Compound & Symmetry & Case & Method & Remark & Result & measured \\
\hline
IrPt2Ni5Si8 & Pm & neutral Vac_Pt defect (next to 1 Ir, 2 Ni, 1 Pt and 6 Si), 32-atom cell, from the pure elements & r2SCAN & - & formation energy 2.3 eV & - \\
SrSi2 & P4332 & Ge substituting for Si, 1 in 16 & r2SCAN & - & calculated occupied-unoccupied gap 0.000 eV & - \\
GaAl2P2As & P3m1 & Pb_Al defect (next to 3 As and 1 P), 1 in 8 & PBE & doubtful: it includes the strain energy of another functional's geometry & energy of substitution 2.4 eV & - \\
In3Sr & P63/mmc & - & PBEsol & - & unit-cell parameter a 6.919 Å; unit-cell edge length c 5.231 Å; crystallographic density D_x 6.618 g/cm^3; average distance from each atom to its closest neighbor 3.229 Å; minimum interatomic distance 3.175 Å & - \\
Ta3Ge4Si2 & C2 & - & PET-OMat-S (machine-learned potential) & - & formation energy from the elements -0.3 eV atom⁻¹ & - \\
Sn2SSe3 & Pm & sheet, 3 layers & PBE+D3 & doubtful & IP 6.4 eV & - \\
CeIr2P2 & P4/nmm & (100) surface, 4.1 Å film & PBE & - & near-Fermi-level density of states (DOS, window half-width ≈ 0.2 eV) 1.296 states/eV per atom & - \\
alpha-Si3N4 & P31c & C_N defect (site 3 of 4), 1 in 16 & PBE & doubtful & calculated occupied-unoccupied gap 0.584 eV & - \\
Te(0001) surface & P3121 & 6.0 Å film & LDA & - & IP 5.7 eV & Te (P3121): ionisation energy 4.9 eV (photoemission threshold) \\
TiSiC2 & P3m1 & - & PET-MAD-S 1.6 (machine-learned potential) & - & formation energy from the elements -0.3 eV atom⁻¹ & - \\
α-SnO & P4/nmm & sheet, 3 layers & optB86b-vdW & - & IP 4.5 eV & SnO (P4/nmm): ionisation energy 4.65 eV (film, p-type, measured in air, photoelectron spectroscopy in air) \\
WMoTe4 & Pmmn & sheet, 1 layer & HSE06 & - & IP 5.1 eV & - \\